H split-off from the Ru(C₆H₆)(chd) adsorbate, leaving Ru(cyclo[CCHCHCHCHCH])(chd)* and H*, on Ru(101̄5) precoated with 5.9 CO per square nanometre, 1.69 nm² cell, chd: 1,3-cyclohexadiene | RPBE//rev-vdW-DF2 (remark: an adsorbate's ring lies on the surface, and has nearly left its metal) | activation barrier from the adsorbed reactant: 0.57 eV
reaction Mo(cyclo[CCHCHCHCH])* → Mo* + cyclo[CCHCHCHCH]* on Mo/Si-terminated tetragonal MoSi2(110) | RPBE//rev-vdW-DF2 (remark: DFT didn't follow the whole path) | activation barrier from the adsorbed reactant: 2.28 eV
reaction Cu(iPr-amd)* → Cu* + iPr-amd* on Al-terminated θ-CuAl2(001) precovered with 1.1 iPr-amd per nm², 1.83 nm² cell, iPr-amd: N,N'-diisopropylacetamidinate | r2SCAN+rVV10//rev-vdW-DF2 (remark: the same calculation in rev-vdW-DF2 missed its lab check on clean surfaces' barriers; the barrier may be too high, as the path starts above the reactants' lowest state; the saddle has no imaginary mode on a rigid slab; the surface itself rearranges; the layer rearranges into a higher form than its reference, and a lower one may exist) | activation barrier from the adsorbed reactant: 1.18 eV | energy of the transition state relative to the gas-phase reactant: -3.60 eV | energy of the transition state less that on the clean surface, both relative to the gas: 0.34 eV
elementary step Rh(CH₂CHCH₂)₃* → Rh(CH₂CHCH₂)₂(CH₂CHCH)* + H* on CO-covered Rh(211) with 7.3 preadsorbed CO per nm², 1.78 nm² cell | rev-vdW-DF2 (remark: this method missed its lab check on clean surfaces' barriers; an adsorbed state may be short-lived; the barrier may be too high, as the path starts above the reactants' lowest state) | activation barrier from the adsorbed reactant: 0.83 eV